Crystal, Case, Method, Remark, Result
the reaction CHCC* + O* → CCC* + OH* on Mo(111), -, rev-vdW-DF2, not checked against measurements, reaction energy (each species adsorbed separately) 1.20 eV
"TiN(111), with a full layer of O in the places of the next N, and H on one O in three, carrying the product of O-H* + RuCp2 → O-Ru(C5H5)* + CpH", "reaction Ru(C5H5)* + H2 → RuH* + CpH, 0.93 nm² cell", r²SCAN+rVV10, not checked against measurements, "reaction energy (from the separated reactants to the separated products) 3.04 eV; reaction energy (from the separated reactants to the separated products, with the surface annealed) 2.57 eV"
clean vicinal Si(001)-2×1 with rebonded SB steps, "reaction SiHCl3(g) → SiCl3* + H* (dissociative adsorption) at two neighbouring rebonded atoms at a step's foot (bare Si and bare Si), 4.73 nm² surface cell", RPBE//r²SCAN+rVV10, "not checked against measurements; a structure isn't fully relaxed; its electronic state is in doubt; the steps were kept buckled, though a level form with spins is lower in some methods", reaction energy (from the separated reactants to the product) -1.67 eV
amorphous SiO2 with 4.1 OH per nm², "reaction O-[C4H12NSi]* + Hf(OiPr)4 → O-Hf(OiPr)3* + [C4H12NSi]OiPr (Hf(OiPr)4 = tetraisopropoxohafnium) at a full inhibitor layer of bis(dimethylamino)dimethylsilane (bound by SiMe2(NMe2)2 + H* → SiC4H12N* + C2H7N; 2.1 per nm²), 1.45 nm² cell", rev-vdW-DF2//r²SCAN+rVV10, not checked against measurements; one patch of a glass that a learned potential made; the slab has a lower form, reaction energy (from the separated reactants to the adsorbed products) 0.42 eV; reaction energy (from the separated reactants to the separated products) -0.24 eV
"Ru (0001), bare", "reaction Hf(NMe2)4 → Hf(NMe2)3* + NMe2* (Hf(NMe2)4 = tetrakis(dimethylamido)hafnium) at a full inhibitor layer of benzaldehyde (bound by benzaldehyde → C7H5O* + ½ H2; 2.5 per nm²), 1.57 nm² supercell", r²SCAN+rVV10, "not checked against measurements; the inhibitors move aside, over an unknown barrier", reaction energy (from the separated reactants to the adsorbed products) -0.06 eV
decomposition of surface-bound SiH3Cl to surface-bound SiH3 and chlorine adatom on W(110), -, r²SCAN+rVV10//rev-vdW-DF2, not checked against measurements, reaction energy (each species adsorbed separately) -0.86 eV
decomposition of surface-bound CCHCHC(C)O to surface-bound CCHCHCC and oxygen adatom on Rh(211), -, r²SCAN+rVV10//rev-vdW-DF2, not checked against measurements; the slab's lower magnetic state isn't used, reaction energy (each species adsorbed separately) 0.14 eV
"cleavage of chlorine from surface-bound SiClF3, with SiF3 and Cl both staying adsorbed, on Mo3Si(110) terminated by silicon", -, optB88-vdW//rev-vdW-DF2, not checked against measurements, reaction energy (each species adsorbed separately) -0.72 eV